NaMgAlP2 (P3m1), temperature: 300 by Boltzmann equation in PET-MAD, on a structure that the potential relaxed and DFT didn't → mean lattice thermal conductivity at 300 K by the Boltzmann equation in a learned potential 5.25 W/(m K), lattice thermal conductivity in its best direction at 300 K by the Boltzmann equation in a learned potential 7.03 W/(m K), lattice thermal conductivity in its worst direction at 300 K by the Boltzmann equation in a learned potential 1.68 W/(m K), ratio of the best direction's lattice thermal conductivity to the worst's at 300 K by the Boltzmann equation in a learned potential 4.18, mean lattice thermal conductivity with one isotope of each element at 300 K by the Boltzmann equation in a learned potential 5.29 W/(m K), mean width of the phonons, as a share of their frequency, at 300 K by the Boltzmann equation in a learned potential 1.67 %
MgAl2Te4 (P-42m) by HSE → calculated least direct gap 2.38 eV